Computed values

Within LAK on r2SCAN geometries, an O atom (bonded to 1 In, 1 Ga and 1 Zn; 1.62 Å from the defect) at an O vacancy holding two H (charge +2; as one H on metal and a hydroxyl; the missing O was bonded to 2 In, 1 Ga and 1 Zn; nearest metals In at 2.0 Å, In at 2.2 Å, Ga at 2.2 Å, Zn at 2.9 Å and Ga at 3.4 Å) in non-crystalline In–Ga–Zn oxide with [In]:[Ga]:[Zn] = 3:1:2 (remark: such values missed their lab check; a learned potential made the glass) is found to have a ¹⁷O quadrupole coupling constant (C_Q) of 3.10 MHz.
Within DD-RSH-CAM, a gold-on-indium substitution (Au_In) in zincblende indium(III) arsenide (remark: this charge state isn't settled) is found to have an Au–As nearest-neighbour bond length for charge +1 of 2.51 angstrom and a distance of the Au atom from the lattice site, charge +1 of 0.04 angstrom.
The initial uptake of dichlorobis(cyclopentadienyl)hafnium after the inhibitor acetylacetone (enol) (100 Pa; a full layer wherever it stays) on pristine Cu(111) compared to a-SiO₂ with a surface OH density of 4.1 per nm² (precursor at 10 Pa) was studied in transition-state theory on optB88-vdW//r2SCAN+rVV10 (no better than guessing on published processes) (remark: r2SCAN+rVV10 missed its lab check on sticking probabilities; first steps on ideal surfaces, not a film's selectivity; one patch of a glass that a learned potential made; the limits are for a further step that takes 1 s or no time; the reference surface relaxed to a lower form; the slab has a lower form; this approach missed its lab check on selectivity; uptake on Cu(111) may be too low; uptake on SiO2 may be too low), where its lower bound on log10(r_uptake on Cu(111) / r_uptake on SiO₂) at 150 °C equals -9.2, its lower bound on log10(r_uptake on Cu(111) / r_uptake on SiO₂) at 250 °C equals -8.5, its lower bound on log10(r_uptake on Cu(111) / r_uptake on SiO₂) at 350 °C equals -7.0, its log10(uptake rate on Cu(111) / uptake rate on SiO₂) at 150 °C, upper limit equals -0.9, its log10(uptake rate on Cu(111) / uptake rate on SiO₂) at 250 °C, upper limit equals -0.4 and its log10(uptake rate on Cu(111) / uptake rate on SiO₂) at 350 °C, upper limit equals 0.0.
Within HSE06-D3(BJ)//r2SCAN+rVV10, the reaction O-SiMe3* + O3 → O-SiMe2(CH2-OOOH)* (oxidant's insertion; following O-H* + SiMe3(NMe2) → O-SiMe3* + HNMe2; the grafted Si is bonded to one O of the surface) on α-cristobalite SiO2(101) with 4.9 single silanols per nm² (1.63 nm² cell) (remark: not checked against measurements) is found to have an adsorption energy before reaction (negative if bound) of -0.25 eV, an energy of reaction, from isolated reactants to product of -2.00 eV and a reaction energy ΔE, separated reactants → product, at the most favorable site found of -2.17 eV.
Within rev-vdW-DF2//r2SCAN+rVV10, Ti(OiPr)4 adsorbed on a free monolayer of MoS2, with one top S in 16 missing (coverage 0.72 per nm², intact) (remark: not checked against measurements) is found to have an adsorption energy, negative when adsorption is favourable of -1.03 eV.
Within r2SCAN-D4//ωB97X-D3(BJ), the reactant complex of the gas-phase reaction Al(CH3CH(CH3)O)(CH3)2 + HOSiH2OSiH2OH → Al(OSiH2OSiH2OH)(CH3)2 + CH3CH(CH3)OH (singlet; second reactant: a molecular model of a pair of neighbouring silanols; surface modeled: silica) (remark: not checked against measurements) is found to have an enthalpy at 298 K with respect to the infinitely separated reactants of -116.3 kJ mol⁻¹.
A freestanding [111]-oriented nanowire, 0.47 nm in diameter, of gold (Fm-3m, cubic) (7 atoms per repeat) was studied in RPBE on rescaled r2SCAN geometries (remark: not checked against measurements), where its E − E_bulk per atom at 0 K equals 0.826 eV per atom and its excess energy normalized by the nominal surface area at 0 K equals 0.85 J/m².
Within rev-vdW-DF2, the reaction SiHBr2* → SiBr2* + H* on Si-terminated ZrSi2(021) (axes c < a < b) (remark: this method missed its lab check) is found to have a barrier height from the adsorbed reactant to the transition state of 0.32 eV.
Within r2SCAN+rVV10, initially bare anatase TiO2(101), after replacing 1.7 O per nm² by S (1.16 nm² cell) (remark: from a provisional projection) is found to have an initial-state average ICOHP of the back bonds to O left unbroken, for surface Ti that gains 1 added S neighbors of -4.08 eV and a final-state average ICOHP of the unbroken back bonds to O of surface Ti atoms having 1 added S neighbors of -4.20 eV.
Within transition-state theory on optB88-vdW//r2SCAN+rVV10, the reaction N-H* + HfCp2Me2 → N-Hf(C5H5)2Me* + CH4 (HfCp2Me2 = bis(cyclopentadienyl)dimethylhafnium) at a full inhibitor layer of butanal (bound by butanal → C4H8O*; 0.9 per nm²) on amorphous Si₃N₄, surface groups: 4.3 NH₂/nm² + 4.3 NH/nm² (1.16 nm² cell, gas at 10 Pa) (remark: not checked against measurements; its edge-sharing tetrahedra may be unusually reactive; one patch of a glass that a learned potential made; the slab has a lower form; with estimated vibrations) is found to have a log10 of the site-normalized net reaction rate in s⁻¹ at 150 °C, with competing channels neglected of -1.3, a log10 of the site-normalized net reaction rate in s⁻¹ at 250 °C, with competing channels neglected of -1.6 and a log10 of the site-normalized net reaction rate in s⁻¹ at 350 °C, with competing channels neglected of -1.8.
Within rev-vdW-DF2, cyclo[C(CH2CH2)CHCHCHCH] adsorbed on Ru(10-11) is found to have a shortest interfacial C–Ru bond, adsorbate C to surface Ru of 2.15 angstrom, a shortest interfacial H–Ru bond, adsorbate H to surface Ru of 1.99 angstrom, a length of the C–H bond in the adsorbed state of 1.15 angstrom and a longest C-C bond length in the adsorbate of 1.53 angstrom.
Within HSE06 on r2SCAN geometries, an O atom (bonded to 2 Ga and 1 Zn; 3.94 Å from the defect) at an O vacancy holding one H (charge +1; as H on metal; the missing O was bonded to 1 In, 1 Ga and 1 Zn; nearest metals Ga at 1.7 Å, Zn at 1.9 Å, In at 2.9 Å, Zn at 3.5 Å and Ga at 3.5 Å) in amorphous In-Ga-Zn oxide (In:Ga:Zn = 1:2:1) (remark: such values missed their lab check; a learned potential made the glass; includes a lasting rearrangement of the glass) is found to have a ¹⁷O quadrupole coupling constant (C_Q) of 4.59 MHz.
Within DFT-r2SCAN, a freestanding (0001) thin film (t = 0.72 nm) of tantalum mononitride (P-6m2, hexagonal) (5 atomic layers, both faces Ta-terminated, with 6.7 O atoms/nm² adsorbed in an ordered layer on the top face, 300 K, current along [1-100]) (remark: not checked against measurements; a slightly lower magnetic state may exist) is found to have a ballistic conductance per unit width of 7.38 G₀/nm, an area-specific ballistic conductance G_bal/A of 0.793 ×10¹⁵ S/m², a per-area ballistic conductance ratio (G/A)/(G/A)_bulk of 22.1 and a CRTA conductivity divided by the bulk value at identical τ of 19.6.
Within DFT-r2SCAN, F migration by the interstitial mechanism in Ta (Im-3m) (path: the lowest for long-range travel) is found to have a diffusion energy barrier of 0.49 eV.
the gas-phase ion-pair formation e⁻ + HfCp2(NH2) → HfCp2⁺ + NH2⁻ + e⁻ was studied in PBE0-D3(BJ)//ωB97X-D3(BJ) (remark: not checked against measurements), where its thermochemical threshold at 0 K equals 9.20 eV.
polar orthorhombic Hf₀.₅Zr₀.₅O₂ (Pca2₁) with N on 3.12% of anion sites, charge-compensated by vacancies on 1.56% of O sites (stress-free, one quasi-random Hf16Zr16O61N2 cell, uniform polarization reversal with oxygen crossing the cation planes, through Pbcm) was studied in DFT-PBEsol (remark: the same calculation in r2SCAN+rVV10 missed its lab check; real films switch at far lower fields), where its Ec (intrinsic, max. path slope, forward) equals 19.0 MV/cm and its backward-switching intrinsic Ec, from the steepest gradient of the energy–polarization path equals 18.5 MV/cm.
Within rev-vdW-DF2, P2 adsorbed on Rh(211) (remark: this method missed its lab check; a pose with a barely broken bond is lower; some starts fell apart, so it may be short-lived) is found to have a ΔE_form (ref. PH₃(g) and H₂(g)) of -4.38 eV.
planar-constrained hexagonal h-GaN with 33.3% of the cations replaced by Sc (clamped to the wurtzite phase's (0001) plane at 0% biaxial strain, one quasi-random Ga32Sc16N48 cell) was studied in HSE06 on r2SCAN+rVV10 geometries (remark: not checked against measurements), where its total energy difference with respect to the wurtzite-phase film equals 329.2 meV per formula unit.
polar orthorhombic (Pca21) ZrO2 with Gd on 6.25% of the cation sites and compensating vacancies on 1.56% of the O sites ((001) film at +2% biaxial strain, one quasi-random Zr30Gd2O63 cell, uniform polarization reversal with oxygen crossing the cation planes, through Pbcm) was studied in DFT-PBEsol (remark: the same calculation in r2SCAN+rVV10 missed its lab check; real films switch at far lower fields), where its Ec (intrinsic, max. path slope, forward) equals 15.6 MV/cm and its backward-switching intrinsic Ec, from the steepest gradient of the energy–polarization path equals 14.4 MV/cm.
An O atom (bonded to 2 In and 1 Ga; to 2 In, 1 Ga and 1 Zn without the defect; 3.66 Å from the defect) at an O vacancy (charge 0; the missing O was bonded to 1 In, 1 Ga and 1 Zn; nearest metals Zn at 1.5 Å, Ga at 1.7 Å, In at 2.1 Å, Ga at 2.9 Å and Zn at 3.5 Å) in non-crystalline In–Ga–Zn oxide with [In]:[Ga]:[Zn] = 2:1:1 was studied in HSE06 on r2SCAN geometries (remark: such values missed their lab check; a learned potential made the glass), where its ¹⁷O quadrupole coupling constant (C_Q) equals 4.75 MHz.
Ta₄AlC₃ (P6₃/mmc, hexagonal) (r2SCAN structure) was studied in HSE06 + Boltzmann transport with a constant mean free path (remark: the same calculation in r2SCAN missed its lab check), where its weak-field ordinary Hall coefficient at 295 K with the magnetic field along the a axis equals -10.2 ×10⁻¹⁰ m³/C, its low-field ordinary Hall coefficient RH at 295 K for B ∥ c equals -0.079 ×10⁻¹⁰ m³/C and its low-field ordinary Hall constant at 295 K, averaged over field directions (positive if hole-like) equals -6.82 ×10⁻¹⁰ m³/C.
Within r2SCAN+rVV10, layered hexagonal AlN co-doped with 16.7 cat% Mg and 8.33 cat% Ta, held flat (clamped to the wurtzite phase's (0001) plane at +2% biaxial strain, one quasi-random Al36Mg8Ta4N48 cell) is found to have a mean qB(Al) of 2.52 e, a mean qB(Mg) of 1.70 e, a mean qB(Ta) of 2.54 e and a mean qB(N) of -2.39 e.
A Ti atom (bonded to 4 Cl, and to 2 O of the surface) of intact adsorbed TiCl4 on bare amorphous InGaZnO4 (coverage 0.86 per nm²) was studied in r2SCAN ΔSCF on r2SCAN+rVV10 geometries (remark: not checked against measurements; one small patch, and a learned potential made the glass; less sure for a transition metal in a compound), where its initial-state component of the Ti 2p3/2 binding energy shift with respect to Ti coordinated by 4 Cl atoms in gaseous TiCl₄ equals 0.76 eV.
wurtzite-structure GaN with 33.3% of its cation sites occupied by Y ((0001) film at +1% biaxial strain, one quasi-random Ga32Y16N48 cell) was studied in r2SCAN+rVV10, where its V/N_cation equals 26.72 Å3, its c/a axial ratio equals 1.527, its mean wurtzite internal parameter u equals 0.3951 and its mean in-plane stress (tensile positive) equals 2.3 GPa.
Within ωB97M-V without VV10//ωB97X-D3(BJ), gaseous SbCl2(OMe) (name: dichloro(methoxo)antimony) is found to have a dipole moment μ of 1.54 D.
Within ωB97M-V//ωB97X-D3(BJ), the gas-phase dissociation MoO2Me⁺ → Mo(O)Me⁺ + O (remark: not checked against measurements) is found to have a D(0 K) of 5.24 eV.
Within optB88-vdW//r2SCAN+rVV10, the reaction MoO2Cl2 → MoOCl2* + O* at a full inhibitor layer of pyridine (bound by pyridine → C5H4N* + ½ H2; 4.7 per nm²) on clean (110) surface of tungsten (1.48 nm² cell) (remark: not checked against measurements; the inhibitors move aside, over an unknown barrier; the top may be a constrained point on the way into the layer) is found to have a transition-state energy relative to the separated reactants of -0.33 eV and a change in transition-state energy on inhibition, inhibited minus uninhibited, most favourable site on each surface of 3.96 eV.
Within r2SCAN+rVV10, the reaction C2H2(g) → C2H2* (addition to dangling bonds; one C atom bonds to each site) at the two atoms of the upper terrace's last dimer (bare Si and bare Si) on clean Si(001)-(2×1) with rebonded SB steps (4.73 nm² cell) (remark: this method missed its lab check on barriers; no saddle was found; the barrier from the intact adsorbed state is unknown; the steps were kept buckled, though a level form with spins is lower in some methods) is found to have an activation energy from the start of the reaction path of 0.00 eV.
one gallium atom on an unsupported 1H-phase MoSe₂ monolayer with one selenium vacancy on the upper side was studied in HSE06+rVV10 on r2SCAN+rVV10 geometries (remark: not checked against measurements; assumes that the spin changes freely), where its activation energy for passing through the sheet from above, starting from the landing site equals 3.80 eV and its energy barrier for penetration through the sheet from below, measured from the landing site equals 2.98 eV.
Within RPBE-D3//r2SCAN+rVV10, GaEt3 adsorbed on hydroxylated β-Ga2O3(010), with 5.8 terminal OH and 5.8 bridging OH per nm² (coverage 0.73 per nm², intact) (remark: not checked against measurements) is found to have an adsorption energy, negative when adsorption is favourable of -1.06 eV.
the Mo (bcc)/NiAl (CsCl prototype) junction with both layers (110)-oriented (listed from the bottom up, matched at 15:9 surface cells, strained by up to 1.3%, each crystal's close-packed rows turned from the last one's by 23°) was studied in LAK + Landauer transport (remark: the same calculation in r2SCAN missed its lab check on sharp joins of pure metals; an idealized interface), where its resistance–area product (RA) equals 1.41 fΩ m², its R̄ (incident from bottom Mo) equals 61.6 %, its mean interface reflection probability for electrons from the upper NiAl equals 58.3 % and its conductance per area from the Landauer formula equals 0.4259 ×10¹⁵ S/m².
Within DFT (LDA), wurtzite-structure AlN with 33.3% of its cation sites occupied by Y ((0001) film at 0% biaxial strain, one quasi-random Al32Y16N48 cell, single domain) (remark: not checked against measurements) is found to have a stiffness matrix element C11 of 255 GPa, a stiffness matrix element C12 of 139 GPa, a stiffness matrix element C13 of 127 GPa, a stiffness matrix element C33 of 218 GPa and a stiffness matrix element C44 of 75 GPa.